Q: What does r2SCAN with semicore states give for an O atom (bonded to 1 In, 2 Ga and 1 Zn at 1.86 to 2.35 Å) in amorphous InGaZnO4 (cooled at 3 K/ps) (defect-free, quenched sample 7) (remark: such values missed their lab check; a learned potential made the glass)?
A: The quadrupole coupling C_Q of ¹⁷O is 2.92 MHz.

Task: estimate the harmonic transition-state theory on rev-vdW-DF2 result for the loss of one H atom from adsorbed CH$_{2}$CH$_{2}$OH to the Ru(0001) surface, leaving CH$_{2}$CHOH* and H* (remark: this method missed its lab check on barriers).
Answer: log10 of the forward rate constant in s⁻¹ (200 °C) 9.6, log10 of the forward rate constant in s⁻¹ (300 °C) 10.2, log10 of the forward rate constant in s⁻¹ (400 °C) 10.6 and log10 of the backward rate constant in s⁻¹ (300 °C, per site at unit coverages) 5.8

Q: What does ωB97M-V//r2SCAN+rVV10 give for the reaction HfCl4 → HfCl3* + Cl* on Si-CH$_{3}$-terminated amorphous SiO$_{2}$ (4.1 groups per nm²) (1.45 nm² cell) (remark: not checked against measurements; may include the release of crowding strain; one patch of a glass that a learned potential made; the slab may have a lower form)?
A: The reaction energy (from the separated reactants to the adsorbed products) is -1.42 eV.

Task: estimate the r2SCAN+rVV10 on rescaled rev-vdW-DF2 geometries result for substitutional Zn at a lattice site 0.7 Å below the stepped Mo(321) surface (remark: the same calculation in rev-vdW-DF2 missed its lab check on pure metals).
Answer: substitution energy (Zn taken from solid Zn, Mo returned to solid Mo) -0.45 eV and segregation energy (from the like site 4.0 Å deep, negative if this site is favored) -0.99 eV

Task: estimate the ωB97M-V/SMD//B3LYP-D4 result for the fifth transition state in the aqueous cleavage of the Si-N bond of Si(NH2)3-NHSiH3 (a cluster model of silicon nitride) by OH⁻ with N(CH3)4⁺ (3 further explicit waters, etchant at 1 mol/L, its parts already together, associative path; at this point: Si-N breaks).
Answer: Si-N Wiberg bond order (bond to the leaving group) 0.12, intrinsic atomic orbital charge on the central Si 1.73 e and intrinsic atomic orbital charge on the leaving N -1.01 e

Task: estimate the DD-PBE0 on HSE06 geometries result for interstitial Si in zinc-blende SiGe [F-43m] (an ordered alloy, charge -1, spin 1/2, about C1 symmetry, nucleus: Si with 3 Ge at 2.34 to 2.56 Å and 1 Si at 2.46 Å, part of the defect, 2.55 Å from the atom with the most spin) (remark: the state is in doubt; probably depends on the cell's size; the isotropic part lacks core polarization).
Answer: isotropic ²⁹Si hyperfine coupling a -10.9 MHz and axial ²⁹Si hyperfine coupling b (A∥ = a + 2b) -16.4 MHz

Task: estimate the DFT (r2SCAN) result for polar orthorhombic (Pca21) Hf$_{0.5}$Zr$_{0.5}$O$_{2}$ with Gd on 6.25% of the cation sites and compensating vacancies on 1.56% of the O sites ((001) film at -3% biaxial strain, one quasi-random Hf15Zr15Gd2O63 cell, lowest unconstrained path found for polarization reversal in 32 formula units) (remark: not checked against measurements; the path passes a structure below both polar states).
Answer: switching barrier 23.9 meV per formula unit

Q: What does transition-state theory on optB88-vdW//r2SCAN+rVV10 give for tris(dimethylamino)silane adsorbed on bare (111) face of copper (0.88 nm² cell, gas at 10 Pa) (remark: not checked against measurements)?
A: The log10 of the equilibrium fractional coverage by the intact molecule, ignoring reactions (250 °C) is -6.8.

Task: estimate the rev-vdW-DF2//r2SCAN+rVV10 result for the removal of one surface atom as H2O(g) on hydroxylated monoclinic HfO2(001), with 7.6 bridging OH per nm², after adsorbing 5.7 HCl per nm² (1.05 nm² cell) (remark: not checked against measurements; a rebuilt layer, which a real surface needn't reach; an upper bound).
Answer: removal energy (at the easiest site found, with any ligands taken from the surface) 1.01 eV

Q: What does transition-state theory on HSE06-D3(BJ)//r2SCAN+rVV10 give for the reaction Si-H* + MoO2Cl2 → Si-(MoO2Cl2·H)* on Si(100)-(2×1):OH,H (one pair per dimer, OH confined to one side of the dimer row) (1.18 nm² cell, gas at 10 Pa) (remark: r2SCAN+rVV10 missed its lab check on sticking probabilities; with estimated vibrations)?
A: The log10 of the rate constant of the reaction from the adsorbed state in s⁻¹ (250 °C) is 3.5.

Task: estimate the DFT-PBEsol result for a freestanding 0.8-nm-thick (110)-oriented thin film of cobalt monoaluminide [Pm-3m, no. 221] (4 atomic layers, with 8.9 O atoms/nm² adsorbed in an ordered layer on the top face).
Answer: relaxed interlayer spacing (layers 1 and 2 from the top) 2.048 Å, relaxed interlayer spacing (layers 2 and 3 from the top) 1.988 Å and relaxed interlayer spacing (layers 3 and 4 from the top) 2.011 Å

Q: What does harmonic transition-state theory on optB88-vdW//rev-vdW-DF2 give for the reaction Al(N(CH3)2)* → Al* + N(CH3)2* on Al/Sc-terminated Al3Sc(111) (remark: the same calculation in rev-vdW-DF2 missed its lab check on barriers)?
A: The log10 of the forward rate constant in s⁻¹ (200 °C) is 7.7, the log10 of the forward rate constant in s⁻¹ (300 °C) is 8.5, the log10 of the forward rate constant in s⁻¹ (400 °C) is 9.1 and the log10 of the backward rate constant in s⁻¹ (300 °C, per site at unit coverages) is 9.5.

Task: estimate the rev-vdW-DF2//r2SCAN+rVV10 result for AlMe2Cl adsorbed on bare monoclinic ZrO2(-111) (coverage 0.75 per nm², intact) (remark: not checked against measurements; counts from the monomer, though the vapour can be largely dimers).
Answer: adsorption energy (negative if bound) -2.45 eV